{"formula": "Mn2BeSi3", "sg": "I41md", "xc": "r²SCAN", "shear modulus [GPa]": 190, "Young's modulus [GPa]": 443}